Computed values

- Ti2InN (P6_3/mmc, hexagonal), substitutional hafnium on the titanium site (HfTi), 1/16 substitution: MS-B86bl (remark: doubtful: it includes the strain energy of another functional's geometry) energy of substitution 0.2 eV
- SrGa2B2O7 (R32), Al substituting for B, 1 in 8: PET-OMat-S+D3(BJ) (machine-learned potential) energy of substitution 0.3 eV
- MnWO4 (P-1, triclinic), substitutional copper on the manganese site (CuMn), 1/6 substitution: r2SCAN energy of substitution 2.9 eV
- TaSn3SSe7 (P3m1, trigonal), substitutional niobium on the tantalum site (NbTa), 1/4 substitution: r²SCAN+SOC (remark: doubtful: it includes the strain energy of another functional's geometry) energy of substitution -0.2 eV
- Ag2BiO3 (Pnn2, orthorhombic), substitutional bromine on the oxygen site (BrO) (site 1 of 3), 1/12 substitution: HSE06 (remark: doubtful: it includes the strain energy of another functional's geometry) energy of substitution 0.1 eV
- Zr3Ti3SiAs2 (P31m, trigonal), substitutional phosphorus on the arsenic site (PAs), 1/6 substitution: SevenNet-0 (machine-learned potential) energy of substitution -0.6 eV
- NbCo3Al2 (P4/mmm, tetragonal), substitutional cadmium on the aluminum site (CdAl), 1/8 substitution: r2SCAN energy of substitution 3.0 eV
- Cd4Zn2STe5 (P1, triclinic), substitutional magnesium on the zinc site (MgZn) (site 1 of 2), 1/6 substitution: PET-MAD-S 1.6 (machine-learned potential) energy of substitution -1.0 eV